Simulation summary

Crystal  Space group  lab value  Method  Mass density [g/cm^3]
Na₂O₆SiU  I4₁/acd  density = 4.85 g/cm³ (single crystal)  r2SCAN  4.87
BiO₁₀TaW₂  Amm2  BiO10TaW2 (P-62m): density = 8300 kg/m³, or 8.3 g/cm³  r2SCAN  8.06